Calculated properties

Q: What does DFT (PBEsol) give for La4Se3SCl4 [Pm]?
A: The bulk elastic modulus is 72 GPa.

Task: estimate the HSE06 hybrid DFT result for SnZn2AuSr [I4mm].
Answer: bulk elastic modulus 60 GPa

Q: What does DFT (PBEsol) give for BiAg2SbSe4 [P2/m]?
A: The bulk elastic modulus is 70 GPa.

Task: estimate the SevenNet-l3i5+D3(BJ) (machine-learned potential) result for ZnGeTeO6 [P312].
Answer: bulk elastic modulus 136 GPa

Task: estimate the HSE06 hybrid DFT result for YGaCO [P63mc].
Answer: bulk elastic modulus 160 GPa

Q: What does DFT (PBEsol) give for SnPt2TiSr [I-4m2]?
A: The bulk elastic modulus is 114 GPa.

Task: estimate the PET-OMat-S (machine-learned potential) result for TlPtTa [F-43m].
Answer: bulk elastic modulus 146 GPa

Task: estimate the DFT (PBEsol) result for ordered Mg0.5Hg0.5S [Pmn2_1].
Answer: bulk elastic modulus 57 GPa